Y₆PbGe₃Si₄ (P1), (001) plane strained biaxially by -3%; MACE-MPA-0 (machine-learned potential); energy difference ΔE with respect to the unstrained lattice: 18.88 meV per atom; average in-plane stress (σxx + σyy)/2 (tensile > 0): -4.608 GPa
Ta2B (I4/mcm), -1.5% uniaxial strain along [100]; PET-OMat-S (machine-learned potential); energy difference ΔE with respect to the unstrained lattice: 4.087 meV per atom; axial stress under uniaxial loading (tensile positive): -6.373 GPa
Cu2CdSnTe4 (I-42m), +3% uniaxial strain along [110]; r²SCAN; energy difference ΔE with respect to the unstrained lattice: 4.617 meV per atom; axial stress under uniaxial loading (tensile positive): 1.632 GPa
UAsTe (P4/nmm), (001) biaxial strain, ε∥ = +4.5%, ε⊥ = 0; MACE-MPA-0 (machine-learned potential); energy difference ΔE with respect to the unstrained lattice: 49.15 meV per atom; average in-plane stress (σxx + σyy)/2 (tensile > 0): 6.268 GPa